Crystal & Symmetry & Functional & Formation energy [eV per atom] \\
\hline
Er$_7$Ga$_2$Si$_6$ & #71 & r2SCAN+rVV10 & -0.88 \\